Within r2SCAN meta-GGA, tetragonal Ga5 Ti4 [I4/mmm, no. 139] is found to have a formation energy from the elements of -0.43 eV/atom. The (110) surface of Ti6AuIn [Pm-3] was studied in DFT (PBEsol), where its surface formation energy equals 2.28 J m⁻². Within r2SCAN meta-GGA, CuNi4S8 [F-43m] is found to have a shear modulus G of 40 GPa. Hf8C3N2 [R-3m] was studied in r2SCAN meta-GGA, where its density equals 12.93 g/cm³, its energy relative to competing phases equals -1 meV atom⁻¹, its atomization energy per atom equals 7.57 eV/atom and its total DOS at the Fermi energy equals 0.37 per eV per atom. Within Boltzmann equation in r2SCAN+rVV10, hexagonal ordered W0.875Mo0.125Se2 [P-6m2, no. 187] is found to have a mean relative spectral width of the phonon modes at 300 K from Boltzmann transport theory at the r²SCAN level of 0.20 % and a mean κ_lat at T = 300 K obtained by solving the phonon Boltzmann equation with r2SCAN force constants of 32.38 W m-1 K-1. cubic ordered Hf0.5Ti0.5W2 [F-43m, no. 216] was studied in the Boltzmann equation for a metal (r2SCAN, scaled by Ziman's formula, with PBEsol's spin-orbit correction), where its Ziman resistivity ρe-ph at T = 77 K (r²SCAN plus SOC correction, if any) equals 1.54 uOhm cm. tetragonal La1 Mg6 Sn2 [P4/mmm, no. 123] was studied in r2SCAN meta-GGA, where its calculated energy gap equals 0.00 eV. Within r2SCAN meta-GGA, tetragonal Ir2 Sm5 Tl1 [I4/mcm, no. 140] (NM calculation) is found to have a density of 10.29 g/cm³ and a total DOS at the Fermi energy of 1.053 per eV per atom.